First-principles data

Sn₂PtMg₆ (#71) / r2SCAN / unscreened Drude plasma frequency ħω_p 4.04 eV / smallest eigenvalue of the unscreened plasma frequency tensor 3.85 eV / first (lowest) plasmon energy 12.10 eV / −ε′/ε″ (633 nm) 0.36 / solar absorptance of an opaque sample 43 % / T_lum (film thickness 10 nm) 39 %